compound & case & functional & remark & log10 of the reactive sticking coefficient at 300 °C, neglecting site blocking by the layer \\
\hline
the reaction HCOOH* → HCOO* + H* on Ir(111) precovered with 2.9 CH2CHCH2 per nm² & 1.03 nm² cell & harmonic transition-state theory on optB88-vdW//rev-vdW-DF2 & the same calculation in rev-vdW-DF2 missed its lab check on clean surfaces' barriers; any barrier to entering the layer is left out & 0.0 \\
the reaction Ru(acac)3* → Ru(acac)2* + acac* on Ru(0001) precovered with 5.0 O per nm² & 1.59 nm² cell, acac: acetylacetonate & harmonic transition-state theory on optB88-vdW//rev-vdW-DF2 & the same calculation in rev-vdW-DF2 missed its lab check on clean surfaces' barriers; the barrier may be far too high, as the path may not begin at the reactant's lowest pose; any barrier to entering the layer is left out; DFT didn't follow the whole path; may be too fast, as any rise to the separated fragments isn't counted & 0.0 \\
the reaction Rh(cod)(Cp)* → Rh(Cp)* + cod* on Rh(111) precovered with 7.6 CO per nm² & 1.57 nm² cell, cod: 1,5-cyclooctadiene & harmonic transition-state theory on rev-vdW-DF2 & this method missed its lab check on clean surfaces' barriers; the barrier may be too high, as the path starts above the reactants' lowest state; any barrier to entering the layer is left out; DFT didn't follow the whole path; may be too fast, as any rise to the separated fragments isn't counted & -3.4 \\
the reaction (CH3)2NNH2* → CH3N(CH2)NH2* + H* on Mo(110) precovered with 2.3 acac per nm² & 1.75 nm² cell, acac: acetylacetonate & harmonic transition-state theory on RPBE//rev-vdW-DF2 & the layer has a lower arrangement that the search missed; any barrier to entering the layer is left out; may be too fast, as any rise to the separated fragments isn't counted & -15.9 \\